{"formula": "amorphous form of In2O3", "case": "O atom (bonded to 3 In at 2.10 to 2.12 Å), sample 7, generated by quenching, no defect introduced", "xc": "LAK on r2SCAN geometries", "remark": "such values missed their lab check; a learned potential made the glass", "quadrupole coupling C_Q of ¹⁷O [MHz]": 4.34}
{"formula": "a-InZnO (In:Zn = 1:5)", "case": "O atom (bonded to 1 In and 4 Zn; 2.87 Å from the defect) at interstitial H (charge +1; as a hydroxyl; nearest metals Zn at 2.2 Å, Zn at 2.3 Å, Zn at 2.5 Å, Zn at 2.8 Å and Zn at 2.9 Å)", "xc": "HSE06 on r2SCAN geometries", "remark": "such values missed their lab check; a learned potential made the glass", "quadrupole coupling C_Q of ¹⁷O [MHz]": -2.56}
{"formula": "a-InZnO (In:Zn = 1:1)", "case": "O atom (bonded to 2 In and 2 Zn at 2.01 to 2.19 Å), sample 7, generated by quenching, no defect introduced", "xc": "LAK on r2SCAN geometries", "remark": "such values missed their lab check; a learned potential made the glass", "quadrupole coupling C_Q of ¹⁷O [MHz]": 1.53}
{"formula": "amorphous InGaZnO_x (In/Ga/Zn molar ratio 10/1/1)", "case": "O atom (bonded to 3 In; 3.86 Å from the defect) at interstitial H (charge -1; as H on metal; nearest metals In at 1.9 Å, In at 2.1 Å, Ga at 2.3 Å, Ga at 2.6 Å and In at 2.8 Å)", "xc": "DFT (r2SCAN)", "remark": "such values missed their lab check; a learned potential made the glass; usually not the lowest form at this charge", "quadrupole coupling C_Q of ¹⁷O [MHz]": 5.19, "field-gradient asymmetry η": 0.49}
{"formula": "a-InGaZnO4 obtained at a quenching rate of 3 K ps⁻¹", "case": "O atom (bonded to 1 In and 3 Zn; 2.48 Å from the defect) at an O vacancy holding one H (charge -1; as H on metal; the missing O was bonded to 2 In and 2 Zn; nearest metals In at 1.7 Å, Zn at 1.9 Å, In at 2.1 Å, Zn at 2.4 Å and Ga at 3.4 Å)", "xc": "HSE06 on r2SCAN geometries", "remark": "such values missed their lab check; a learned potential made the glass; it may ionize in a larger cell; metals trap two of the electrons, and in HSE06 such forms are almost never as stable as charge +1", "quadrupole coupling C_Q of ¹⁷O [MHz]": -3.54}
{"formula": "amorphous In-Ga-Zn oxide (In:Ga:Zn = 3:1:1)", "case": "O atom (bonded to 3 In and 1 Ga; 3.56 Å from the defect) at an O vacancy (charge 0; the missing O was bonded to 4 In; nearest metals In at 1.8 Å, In at 2.1 Å, In at 2.4 Å, In at 2.6 Å and In at 3.8 Å)", "xc": "HSE06 on r2SCAN geometries", "remark": "such values missed their lab check; a learned potential made the glass", "quadrupole coupling C_Q of ¹⁷O [MHz]": 2.65}
{"formula": "a-InGaO (In:Ga = 1:2)", "case": "O atom (bonded to 1 In and 2 Ga; 3.02 Å from the defect) at interstitial H (charge +1; as a hydroxyl; nearest metals Ga at 2.5 Å, Ga at 2.7 Å, Ga at 2.7 Å, In at 2.7 Å and Ga at 3.3 Å)", "xc": "LAK on r2SCAN geometries", "remark": "such values missed their lab check; a learned potential made the glass", "quadrupole coupling C_Q of ¹⁷O [MHz]": 3.49}
{"formula": "amorphous Ga-Zn oxide (Ga:Zn = 1:5)", "case": "O atom (bonded to 4 Zn; 2.54 Å from the defect) at interstitial H (charge +1; as a hydroxyl; nearest metals Zn at 2.4 Å, Zn at 2.4 Å, Zn at 2.5 Å, Zn at 2.5 Å and Zn at 2.7 Å)", "xc": "LAK on r2SCAN geometries", "remark": "such values missed their lab check; a learned potential made the glass", "quadrupole coupling C_Q of ¹⁷O [MHz]": -2.05}